First-principles data

C diffusion along the coincidence-site-lattice interface between Rh(111) and Ta-terminated WC-structured TaN(0001) (16:13 surface unit cells, twist angle 13.9°, in-plane strain in TaN of 1.5% and 1.5%) was studied in r2SCAN meta-GGA (remark: this method missed its lab check; an idealized interface; metastable, as the host can rebuild around the defect), where its energy of the substitutional C above the most stable state of C there equals 1.88 eV.
C diffusion along the coincidence interface of Mo(001) with TiN(001) (8:9 surface unit cells, twist angle 45°, in-plane strain in TiN of -0.7% and -0.7%) was studied in DFT (PBEsol) (remark: the same calculation in r2SCAN missed its lab check; an idealized interface), where its energy of the substitutional C above the most stable state of C there equals 1.61 eV and its energy of the interstitial C above the most stable state of C there equals 0.00 eV.
Within r2SCAN meta-GGA, lateral C diffusion within the coincidence-lattice interface of Cu(111) on Ti-terminated TiN(111) (4:3 surface unit cells, twist angle 30°, in-plane strain in TiN of -2.4% and -2.4%) (remark: this method missed its lab check; an idealized interface) is found to have an energy of the substitutional C above the most stable state of C there of 1.03 eV and an energy of the interstitial C above the most stable state of C there of 0.00 eV.